{"formula": "In3AuAl3Ge2", "sg": "P-62m, hexagonal", "xc": "MACE-MPA-0 (machine-learned potential)", "elastic constant C44 [GPa]": 11.46, "Poisson's ratio (Hill average)": 0.412, "longitudinal speed of sound in a polycrystal [km/s]": 3.255, "transverse speed of sound in a polycrystal [km/s]": 1.260, "elastic Debye temperature [K]": 154.3}
{"formula": "L10 VIr", "xc": "MACE-MPA-0 (machine-learned potential)", "elastic constant C44 [GPa]": 111.5, "Poisson's ratio (Hill average)": 0.306, "longitudinal speed of sound in a polycrystal [km/s]": 5.348, "transverse speed of sound in a polycrystal [km/s]": 2.828, "elastic Debye temperature [K]": 392.2}
{"formula": "VGaGe", "sg": "P3112", "xc": "PET-OMat-S (machine-learned potential)", "elastic constant C44 [GPa]": 55.22, "Poisson's ratio (Hill average)": 0.255, "longitudinal speed of sound in a polycrystal [km/s]": 5.611, "transverse speed of sound in a polycrystal [km/s]": 3.220, "elastic Debye temperature [K]": 432.1}
{"formula": "Zn3ScInSe6", "sg": "R3, rhombohedral", "xc": "SevenNet-0 (machine-learned potential)", "elastic constant C44 [GPa]": 13.66, "Poisson's ratio (Hill average)": 0.302, "longitudinal speed of sound in a polycrystal [km/s]": 3.291, "transverse speed of sound in a polycrystal [km/s]": 1.754, "elastic Debye temperature [K]": 195.2}